DFT results

hydroxylated monoclinic HfO₂(1̄11), with 2.3 terminal OH and 2.3 bridging OH per nm², reaction O-SiH3* + H2O → O-SiH2(OH)* + H2 (co-reactant's ligand exchange; following O-H* + SiH3(NiPr2) → O-SiH3* + HNiPr2; the grafted Si is bonded to two O of the surface), slab area 1.31 nm² per cell | r2SCAN+rVV10 | length of the new Si-O bond in the product: 1.79 Å